Computed values

r2SCAN gives an O atom (bonded to 3 Ga; 2.41 Å from the defect) at an O vacancy (charge 0; the missing O was bonded to 4 Ga; nearest metals Ga at 1.4 Å, Ga at 2.0 Å, Ga at 2.1 Å, Ga at 2.2 Å and Ga at 3.4 Å) in amorphous Ga₂O₃ (remark: not checked against measurements; a learned potential made the glass; with the core hole its sign may differ) an initial-state O 1s binding-energy shift (relative to its element's mean in the defect-free film) of 0.44 eV and an initial-state O 1s binding-energy shift (relative to the same atom without the defect) of 0.43 eV. r²SCAN on HSE06 geometries gives substitutional platinum on the silicon site (Pt_Si) in α-quartz SiO₂ (P3₂21) (charge 0, spin 1, about C2 symmetry, nucleus: O with 1 Si at 1.63 Å and 1 Pt at 1.89 Å, 1.89 Å from the atom with the most spin, mean of 2 alike) a quadrupole coupling eQVzz/h of ¹⁷O of -6.06 MHz and a net spin on the atom (in its Voronoi cell) of 0.228 electrons. ωB97M(2) with measured sublimation enthalpies and rev-vdW-DF2's formation energy of the solid gives the reaction 13 Al(CH3CH(CH2)CH3)3(g) + 3 TiBr4(g) → Ti3Al(s) + 12 Al(CH3CH(CH2)CH3)2Br(g) + 15/2 CH3CH(CH3)CH3(g) + 15/2 CH3C(CH2)CH3(g) (remark: the same calculation in ωB97M-V missed its lab check) a reaction enthalpy at 298 K of -2.35 eV. transition-state theory on ωB97M-V//PBE0-D3(BJ) predicts that the gas-phase reaction Zr(MeCp)(NMe2)3 → Zr(MeCp)H(NMe2)2 + MeN=CH2 (remark: not checked against measurements; the saddle lies below the separated products) has a log10 of the high-pressure rate constant in s⁻¹ (200 °C) of -7.6, a log10 of the high-pressure rate constant in s⁻¹ (300 °C) of -4.1 and a log10 of the high-pressure rate constant in s⁻¹ (400 °C) of -1.6. LAK on r²SCAN geometries predicts that an O atom (bonded to 1 In, 1 Ga and 1 Zn; 2.53 Å from the defect) at an O vacancy (charge 0; the missing O was bonded to 2 Ga and 1 Zn; nearest metals Zn at 1.4 Å, Ga at 1.7 Å, Ga at 2.8 Å, Ga at 3.6 Å and In at 3.7 Å) in low-density a-InGaZnO₄ (ρ = 5.24 g/cm³) (remark: such values missed their lab check; a learned potential made the glass) has a quadrupole coupling C_Q of ¹⁷O of 6.17 MHz. RPBE predicts that the asymmetric 26.5° grain boundary (7 -12 4)/(-13 -6 2) (Σ19) in fcc Rh (remark: not checked against measurements) has a grain boundary energy of 1.56 J/m². harmonic transition-state theory on optB88-vdW//rev-vdW-DF2 predicts that dissociation of adsorbed cyclo[C(C(CH)(CH₂))CCHC(CH₃)CHCH] into cyclo[C(C(CH)(CH₂))CCHC(CH₂)CHCH]* and H* on Ru(10-15) (remark: the same calculation in rev-vdW-DF2 missed its lab check on barriers) has a log10 of the forward rate constant in s⁻¹ (200 °C) of 6.4, a log10 of the forward rate constant in s⁻¹ (300 °C) of 7.5, a log10 of the forward rate constant in s⁻¹ (400 °C) of 8.3 and a log10 of the backward rate constant in s⁻¹ (300 °C, per site at unit coverages) of 3.6. r²SCAN+rVV10 gives a Cl atom (bonded to Ga of the surface) of the adsorbed product of the step MoO2Cl2 → MoO2Cl* + Cl* on GaAs(110) (clean surface) (coverage 0.74 per nm²) (remark: the product may have lower forms) a bond length Cl-Ga (to the surface) of 2.18 Å and a height above the adsorbate-free surface's top heavy atom of 1.6 Å. RPBE//rev-vdW-DF2 predicts that surface-bound SiI₂CH₂CHCH₂ on IrSi (011) in the b < a < c axis setting, Si-terminated (remark: the same calculation in rev-vdW-DF2 missed its lab check; some starts fell apart, so it may be short-lived) has a formation energy (against CH4(g), SiH4(g), HI(g) and H2(g)) of 0.93 eV. vdW-DF2 gives adsorbed GeCl₄ on bare Mo(110) (coverage 0.89 per nm², reacted: split into Ge (on Mo) and 4 × Cl (on Mo), 4 Ge-Cl bonds opened) (remark: the same calculation in r2SCAN+rVV10 missed its lab check) a reactive adsorption energy from the gas (negative if exothermic) of -7.07 eV. rev-vdW-DF2 gives MoOBr₃ on a tetragonal MoSi₂(110) surface terminated by both Mo and Si atoms a zero-point energy change on adsorption of 0.02 eV, a net Bader charge on the adsorbate of -1.22 e, a work function change on adsorption (one adsorbate per 1.25 nm²) of 0.38 eV and a highest harmonic wavenumber of the adsorbate of 679 cm-1. r²SCAN+rVV10 predicts that polar orthorhombic (space group No. 29) Hf₀.₅Zr₀.₅O₂ co-substituted with Al (6.25% of cation sites) and Ga (6.25% of cation sites) plus compensating O-site vacancies (3.12% of O sites) (stress-free, one quasi-random Hf14Zr14Al2Ga2O62 cell) (remark: the polar phase is strongly distorted) has a mean static permittivity (at fixed strain) of 23.9, a static permittivity along the long axis a (at fixed strain) of 19.8, a static permittivity along b (at fixed strain) of 24.7 and a static permittivity along the polar axis c (at fixed strain) of 27.2. RPBE//rev-vdW-DF2 gives decomposition of adsorbed CHCC(O)CHC to adsorbed CCHCO and adsorbed CHC on the Ir(211) surface (remark: not checked against measurements) a reaction energy (each species adsorbed separately) of -0.56 eV. a mean-field microkinetic model on optB88-vdW//rev-vdW-DF2 (worse than guessing on published processes) predicts that thermal ALD of RuSi on Ru/Si-terminated CsCl-type RuSi(110) from RuCp2, then SiCl4, then H2 (doses: 10 Pa for 2 s then 100 Pa for 10 s then 100 Pa for 10 s, with 5 s purges) (remark: this model missed its lab check; growth from the precursor alone may be false; the model has no sink for the precursor's carbon, so any that stays limits growth; self-limited growth) has a net Ru growth per cycle (400 °C) of 1.2 atoms/nm² and a net Si growth per cycle (400 °C) of 1.4 atoms/nm². rev-vdW-DF2 gives the fragmentation SiClN(CH₃)₂(a) → N(CH₃)₂(a) + SiCl(a) on (210)-oriented TiSi with silicon termination (axis convention b < c < a) (remark: the saddle has no imaginary mode on a rigid slab) a N-Si distance in the transition state (breaking bond) of 3.44 Å, a net Bader charge on the adsorbate in the transition state of -0.67 e and a zero-point correction to the forward barrier of -0.07 eV. optB88-vdW//rev-vdW-DF2 predicts that the dissociation of adsorbed Mo(CH₃NCH₂) into adsorbed Mo and adsorbed CH₃NCH₂ on the Si-terminated Mo₃Si(110) surface (remark: the same calculation in rev-vdW-DF2 missed its lab check) has an activation barrier from the adsorbed reactant of 1.05 eV.